First-principles data

Bi₃PS₃(010) slab (P2₁/m), d_slab = 10.2 Å by GGA-PBEsol -> surface energy 0.55 J/m²
YNiIn intermetallic (P-62m), (10-10) slab, d_slab = 6.4 Å by r2SCAN meta-GGA -> surface energy 1.50 J/m²
ScGeSe(100) slab (P4/nmm), d_slab = 9.2 Å by r2SCAN+rVV10 -> surface energy 1.33 J/m²
LaCoC (P21/c), (010) surface, 9.4 Å film by GGA-PBEsol -> surface energy 1.57 J/m²
V2IrTe6 (C2/m), (100) surface, 9.6 Å film by HSE06 hybrid DFT (remark: doubtful: it includes the strain energy of another functional's geometry) -> surface energy 0.39 J/m²
BaTeSe(100) slab (Imm2), d_slab = 8.7 Å by r2SCAN meta-GGA -> surface energy 0.48 J/m²
Hf₄RuZn₃ intermetallic (P4/mmm), (110) slab, d_slab = 6.9 Å by PET-OMAD-S (machine-learned potential) -> surface energy 1.86 J/m²
VRuCoGa intermetallic (F-43m), (110) slab, d_slab = 8.2 Å by WC (remark: doubtful: it includes the strain energy of another functional's geometry) -> surface energy 2.29 J/m²
scandium(III) telluride(010) slab (C2/m), d_slab = 6.1 Å by GGA-PBEsol -> surface energy 0.46 J/m²
K2AgVS4 (Fddd), (010) surface, 12.8 Å film by HISS (remark: doubtful: it includes the strain energy of another functional's geometry) -> surface energy 0.21 J/m²
tetragonal Ni₃Ta(100) slab, d_slab = 5.4 Å by EAM (force field) -> surface energy 2.14 J/m²
CsCl-type HgCa(110) slab (Pm-3m), d_slab = 15.8 Å by r2SCAN meta-GGA -> surface energy 0.64 J/m²
Rb2CuVS4 (Fddd), (010) surface, 16.6 Å film by r2SCAN meta-GGA -> surface energy 0.30 J/m²
PtPdSi₂ (platinum palladium silicide) (Pmc2₁), (010) slab, d_slab = 6.0 Å by DFT-LDA (remark: doubtful: it includes the strain energy of another functional's geometry) -> surface energy 2.46 J/m²
AuInTe₂ (gold indium telluride) (I-42m), (001) slab, d_slab = 6.9 Å by DFT-LDA (remark: doubtful: it includes the strain energy of another functional's geometry) -> surface energy 0.13 J/m²
AgPS(100) slab (Pnma), d_slab = 11.8 Å by HSE06 hybrid DFT -> surface energy 0.19 J/m²